First-principles data

YAlO2S [No. 99], on the lattice of BiAlO2S | HSE (remark: without LO-TO splitting) | highest-frequency Γ mode without LO–TO splitting 581 cm^-1
LiNbPtHg [F-43m] | LC-ωPBE (remark: without LO-TO splitting) | highest-frequency Γ mode without LO–TO splitting 425 cm^-1
Ti3Fe2Ga3 [P-62m] | MACE-MPA-0 (machine-learned potential) (remark: without LO-TO splitting) | highest-frequency Γ mode without LO–TO splitting 225 cm^-1
RhSn [No. 194] | HISS (remark: without LO-TO splitting) | highest-frequency Γ mode without LO–TO splitting 222 cm^-1
CeSnO4 [P4/mmm], -1.5% biaxial strain in the (001) plane | rVV10+U+SOC (remark: without LO-TO splitting) | highest-frequency Γ mode without LO–TO splitting 592 cm^-1
Pd3Cu [No. 194] | HSEsol+SOC (remark: without LO-TO splitting) | highest-frequency Γ mode without LO–TO splitting 247 cm^-1
Hf3Te2 [No. 139] | r2SCAN+D3(BJ) (remark: without LO-TO splitting) | highest-frequency Γ mode without LO–TO splitting 175 cm^-1
SrPb2Te3 [P-3m1] | PET-MAD-S 1.6 (machine-learned potential) (remark: without LO-TO splitting) | highest-frequency Γ mode without LO–TO splitting 137 cm^-1